Computed values

1. chalcopyrite BeSnAs₂ (I4̄2d): HSE06 with spin-orbit coupling density-of-states mass of the n side's electrons 0.76 mₑ, calculated excess of its least direct gap over that gap 0.19 eV